DFT results

Ba1 Ge3 Pd1 (I4mm), at 0.5 GPa
functional: PBEsol
density of states within about 0.2 eV of the Fermi energy: 0.379 states/eV per atom

L12 NbCo3 (Pm-3m)
functional: PBEsol
density of states within about 0.2 eV of the Fermi energy: 0.971 states/eV per atom
mean magnitude of the group velocity on the Fermi surface: 2.691 10⁵ m/s

La2YSnN (P4/mmm)
functional: TM
density of states within about 0.2 eV of the Fermi energy: 0.694 states/eV per atom

orthorhombic WP, -2% uniaxial strain along [100]
functional: PBEsol
density of states within about 0.2 eV of the Fermi energy: 0.403 states/eV per atom
elastic strain energy: 5.162 meV/atom
uniaxial stress σ (positive in tension): -5.930 GPa

Cu3 Sn2 (C2/m)
functional: HSE06
density of states within about 0.2 eV of the Fermi energy: 0.254 states/eV per atom

Ca1 Gd2 In1 S1 (P4/mmm)
functional: PBEsol
remark: not the ground state
density of states within about 0.2 eV of the Fermi energy: 1.064 states/eV per atom
degree of spin polarisation around E<sub>F</sub>: -59.81 %
modulus of rigidity (Hill average): 34.48 GPa
VRH Young's modulus: 85.45 GPa
elastic stiffness c11: 152.1 GPa
elastic stiffness c12: 11.12 GPa

Bi4 Sb1 Y5 (Immm)
functional: MS-PBEl
density of states within about 0.2 eV of the Fermi energy: 0.142 states/eV per atom

C4 Hf1 Nb1 Ta2 (Pmm2), on the lattice of HfTa2VC4
functional: PBEsol
density of states within about 0.2 eV of the Fermi energy: 0.315 states/eV per atom